Formula	Symmetry	System	Functional	Remark	ΔE$_{sub}$ [eV]
ZrAs2	Pnma	Bi substituting for As (7-fold site), 1 in 16	DFT-PBE	-	1.3
GaAlSb2	Pm	In substituting for Ga (site 2 of 3), 1 in 6	SevenNet-0 (machine-learned potential)	-	0.1
CoCuAl3	P3m1	Au substituting for Cu, 1 in 6	PET-OMat-S (machine-learned potential)	-	-0.2
ScAlN2	Cm	Mg substituting for Sc (site 3 of 3), 1 in 6	TPSS	doubtful: it includes the strain energy of another functional's geometry	3.3
CNb$_{2}$P MAX phase	-	bromine substituting for phosphorus ($\mathrm{Br_{P}}$), 1 in 8	PET-OMAD-S (machine-learned potential)	-	2.0
tetragonal GeP$_{2}$Zn	P$\bar{4}$m2	sulfur substituting for phosphorus ($\mathrm{S_{P}}$), 1 in 16	DFT-r2SCAN	doubtful: it includes the strain energy of another functional's geometry	0.1
trigonal SZn	P3m1	arsenic substituting for sulfur ($\mathrm{As_{S}}$), 1 in 18	SevenNet-0 (machine-learned potential)	-	2.0
LiCd5O3F5	R3m	In substituting for Cd (next to 1 F and 3 O), 1 in 10	PET-MAD-S 1.6 (machine-learned potential)	-	-1.0
triclinic MoS$_{8}$Ta$_{2}$W	P1	chlorine substituting for sulfur ($\mathrm{Cl_{S}}$) (site 2 of 8), 1 in 16	PBE+D3(BJ)	-	-0.3
tetragonal CNTi$_{2}$	I4$_{1}$/amd	arsenic substituting for nitrogen ($\mathrm{As_{N}}$), 1 in 8	DFT-PBE	-	5.0
monoclinic Al$_{3}$GaMg$_{2}$O$_{8}$	C2/m	sodium substituting for magnesium ($\mathrm{Na_{Mg}}$), 1 in 4	DFT-PBE	-	4.9
tetragonal KMgP	P4/nmm	strontium substituting for potassium ($\mathrm{Sr_{K}}$), 1 in 8	DFT-PBEsol	-	0.5